{"compound": "monoclinic ordered Zr0.5Ti0.5O2(100) surface", "space_group": "P21, #4", "system": "t_film = 4.8 Å", "method": "PBE", "E_vac − E_VBM [eV]": 7.1}
{"compound": "GaAlN2", "space_group": "P3m1", "system": "(11-20) surface, 6.3 Å film", "method": "r2SCAN+rVV10", "E_vac − E_VBM [eV]": 6.1}
{"compound": "InAl2P3", "space_group": "P3m1", "system": "(11-20) surface, 4.0 Å film", "method": "HSEsol", "E_vac − E_VBM [eV]": 6.4}
{"compound": "trigonal ordered Ga0.5Al0.5P(11-20) surface", "space_group": "P3m1, #156", "system": "t_film = 9.7 Å", "method": "PW91", "E_vac − E_VBM [eV]": 5.6}
{"compound": "SnSi5", "space_group": "Imm2", "system": "(010) surface, 5.9 Å film, hydrogen-capped", "method": "PBEsol", "E_vac − E_VBM [eV]": 4.3}
{"compound": "trigonal LiSbTe2(11-20) surface", "space_group": "P-3m1, #164", "system": "t_film = 8.5 Å", "method": "PBEsol", "E_vac − E_VBM [eV]": 4.7}
{"compound": "monoclinic CaCd4Sb4Sr(010) surface", "space_group": "C2/m, #12", "system": "t_film = 7.0 Å", "method": "AM05", "E_vac − E_VBM [eV]": 3.9}
{"compound": "monoclinic AlGaLi2O4(010) surface", "space_group": "C2/m, #12", "system": "t_film = 4.3 Å", "method": "HSE06@PBE", "E_vac − E_VBM [eV]": 6.6}
{"compound": "wurtzite BP", "space_group": "P63mc", "system": "(10-10) surface, 16.5 Å film", "method": "rSCAN", "E_vac − E_VBM [eV]": 5.1}
{"compound": "tetragonal ordered PbS0.5Se0.5(110) surface", "space_group": "P4/mmm, #123", "system": "t_film = 6.0 Å", "method": "r²SCAN", "E_vac − E_VBM [eV]": 4.5}
{"compound": "SnGe5", "space_group": "P3m1", "system": "(11-20) surface, 6.3 Å film, hydrogen-capped", "method": "PBE", "E_vac − E_VBM [eV]": 4.7}
{"compound": "rhombohedral GaInO3(0001) surface", "space_group": "R-3, #148", "system": "t_film = 18.8 Å", "method": "PBE", "E_vac − E_VBM [eV]": 6.2}